{"formula": "intermetallic IrCo2Ni2", "sg": "P4/m", "case": "1:1 superlattice", "xc": "MS-B86bl", "magnetic moment per atom [μ_B/atom]": 1.09}
{"formula": "CaCe3Se4", "sg": "Cmmm", "xc": "GGA-PBEsol", "magnetic moment per atom [μ_B/atom]": 0.37}
{"formula": "intermetallic FeRuAl2", "sg": "P4/mmm", "xc": "r2SCAN meta-GGA", "magnetic moment per atom [μ_B/atom]": 0.43}
{"formula": "Nb4Mn3Fe", "sg": "Pmmm", "xc": "GGA-PBEsol", "magnetic moment per atom [μ_B/atom]": 0.08}
{"formula": "L12 CrPt3", "sg": "Pm-3m", "measured": "saturation moment per atom 0.545 μB (Cu3Au type, 0 K, ordered state)", "xc": "MS-B86bl", "magnetic moment per atom [μ_B/atom]": 0.70}
{"formula": "intermetallic CoAgCu4", "sg": "Amm2", "case": "1:1 superlattice", "xc": "r2SCAN meta-GGA", "magnetic moment per atom [μ_B/atom]": 0.29}
{"formula": "manganese gallium selenide (Mn2Ga2Se5)", "case": "sheet", "xc": "PBEsol+SOC", "remark": "not the ground state", "magnetic moment per atom [μ_B/atom]": 1.05}
{"formula": "Sr2RuNbO6", "sg": "Fm-3m", "xc": "r2SCAN meta-GGA", "magnetic moment per atom [μ_B/atom]": 0.10}
{"formula": "intermetallic Fe3Pd2Pt2Ni", "sg": "P4/nmm", "case": "2:2 superlattice", "xc": "r2SCAN meta-GGA", "magnetic moment per atom [μ_B/atom]": 1.50}
{"formula": "KRbTiCl5", "sg": "Pmmm", "case": "1 + 1 superlattice", "xc": "rMS-RPBEl", "magnetic moment per atom [μ_B/atom]": 0.12}
{"formula": "L10 NiPt", "sg": "P4/mmm", "measured": "NiPt (disordered, Fm-3m): saturation moment per atom 0.25 μB (disordered, vibrating sample magnetometer)", "xc": "DFT-LDA", "magnetic moment per atom [μ_B/atom]": 0.29}
{"formula": "intermetallic MoNi3", "sg": "P4/mmm", "xc": "OFR2", "remark": "doubtful", "magnetic moment per atom [μ_B/atom]": 0.20}